With r2SCAN, we obtain for K2Na3P3Si (Pnma) a modulus of rigidity of 15 GPa and a Young's modulus E of 38 GPa.